First-principles data

1. Zr4CoPd [P4/mcc]: r2SCAN meta-GGA formation energy -0.35 eV/atom
2. Cd2Mg2AsSe2I [P1]: rVV10 (remark: doubtful: it includes the strain energy of another functional's geometry) formation energy -0.75 eV/atom